formula & symmetry & case & functional & remark & result \\
\hline
monoclinic HfO$_{2}$ & P2$_{1}$/c & nitrogen–nitrogen defect pair (N$_{i}$–N$_{i}$), charge +1, spin 1/2, about C1 symmetry, nucleus: O with 1 N at 1.38 Å and 3 Hf at 2.12 to 2.52 Å, 1.38 Å from the atom with the most spin & r²SCAN on HSE06 geometries & this charge is never the stable one; in a test radical the isotropic part was over 25% off the all-electron value & Fermi contact hyperfine coupling a$_{iso}$ of ¹⁷O -18.9 MHz; axial component of the ¹⁷O hyperfine tensor, (A∥ − A$_{iso}$)/2 -22.0 MHz \\
alpha-Al2O3 & R-3c & interstitial O next to interstitial O, charge -1, spin 1/2, about C1 symmetry, nucleus: O with 3 Al at 1.80 to 1.86 Å, 2.19 Å from the atom with the most spin & r²SCAN on HSE06 geometries & this charge is never the stable one; in a test radical the isotropic part was over 25% off the all-electron value & Fermi contact hyperfine coupling a$_{iso}$ of ¹⁷O -17.8 MHz; axial component of the ¹⁷O hyperfine tensor, (A∥ − A$_{iso}$)/2 -11.5 MHz \\
alpha-quartz SiO2 & P3221 & interstitial Ir, charge +1, spin 1, about C2 symmetry, nucleus: O with 2 Si at 1.62 to 1.64 Å, 2.58 Å from the atom with the most spin, mean of 2 alike & PBEsol on HSE06 geometries & - & Fermi contact hyperfine coupling a$_{iso}$ of ¹⁷O -30.2 MHz; axial component of the ¹⁷O hyperfine tensor, (A∥ − A$_{iso}$)/2 -4.39 MHz; ¹⁷O C$_{Q}$ -4.98 MHz; spin density integrated over the atom's Voronoi cell 0.069 electrons \\
hexagonal La$_{2}$O$_{3}$ & - & vacancy on the oxygen sublattice (VO), charge -1, spin 1/2, on the O site with 6 La at a mean 2.73 Å, about C3v symmetry, nucleus: O with 4 La at 2.31 to 2.40 Å, 2.37 Å from the atom with the most spin, mean of 3 alike & HSE06 & this charge is never the stable one; the defect's images may have set the spin's place & Fermi contact hyperfine coupling a$_{iso}$ of ¹⁷O -1.17 MHz; axial component of the ¹⁷O hyperfine tensor, (A∥ − A$_{iso}$)/2 -3.12 MHz; ¹⁷O C$_{Q}$ 0.98 MHz; EFG asymmetry parameter η 0.57; spin density integrated over the atom's Voronoi cell 0.062 electrons; p-projected spin magnetization within the atom's PAW sphere 0.011 electrons \\